Calculations on N-site O in orthorhombic Hf2CuLaN4 in No. 63 (site 4c at 0 0.44 0.25) with HSE (remark: further charges may be stable) yield a charge-state transition level (0/+1) referenced to the VBM of 1.01 eV and a charge-state transition level (0/+1) under the CBM of 0.00 eV. With r2SCAN with HSE06 band edges, we obtain for a Ge vacancy defect in tetragonal Sr3GeO5 in No. 130 (in the growth that favours it most) a charge-state +2 formation energy (EF at the VB maximum) of 2.19 eV, a charge-state +1 formation energy (EF at the VB maximum) of 2.78 eV, a charge-state 0 formation energy (EF at the VB maximum) of 3.64 eV, a charge-state -1 formation energy (EF at the VB maximum) of 5.54 eV, a charge-state -2 formation energy (EF at the VB maximum) of 7.46 eV and a charge-state -3 formation energy (EF at the VB maximum) of 9.87 eV. With r²SCAN, we obtain for orthorhombic In3Au3Ba in No. 59 a nearest-neighbour bond length d(Au–In) of 2.76 Å and a nearest-neighbour bond length d(Ba–Au) of 3.44 Å. With r2SCAN with HSE06 band edges, we obtain for interstitial Ga in orthorhombic AlGaO3 in No. 33 (in the growth that favours it most) a charge-state +3 formation energy (EF at the VB maximum) of -7.62 eV, a charge-state +1 formation energy (EF at the VB maximum) of 2.13 eV and a charge-state 0 formation energy (EF at the VB maximum) of 7.39 eV. Calculations on Te-site F in monoclinic AgCaSbTe3 in No. 11 (site 2e at 0.58 0.25 0.34) with r2SCAN+rVV10 with HSE06 band edges yield a charge-state transition level (-1/+1) referenced to the VBM of 0.57 eV, a charge-state transition level (-1/+1) under the CBM of 0.65 eV, a charge-state transition level (-3/-1) referenced to the VBM of 0.60 eV and a charge-state transition level (-3/-1) under the CBM of 0.61 eV. With r²SCAN, we obtain for the (10-1) surface of Sc3SiSe2 in C2/c (ending in Sc over ScSiSe2) an isotropic part of the surface stress tensor (positive for tension) of 1.5 N/m. With r2SCAN+rVV10, we obtain for the (0001) face of hexagonal PdBaAs in No. 187 (terminated by half a plane of Ba over PdAs) an isotropic part of the surface stress tensor (positive for tension) of 0.2 N/m. Calculations on the (11-20) face of rhombohedral SnIn2ZnO6 in No. 146 (terminated by O over O, O and ZnIn2Sn, from the bulk band edges) with HSE yield an electron affinity of 5.59 eV.